Computed values

reaction Mo(CH2CHCH2)Cp(CO)2* + H* → MoCp(CO)2* + CH3CHCH2* on Mo(321); r2SCAN+rVV10//rev-vdW-DF2 (remark: this method puts whole depositions too far uphill); energy change of the surface reaction, each species adsorbed on its own: -0.33 eV